DFT results

WC gives BeLiNaGeSe₄ (I4̄, no. 82) (remark: doubtful: it includes the strain energy of another functional's geometry) an enthalpy of mixing ΔH_mix from the I4̄ end members Na₂BeGeSe₄ and Li₂BeGeSe₄ of 4.128 meV/atom.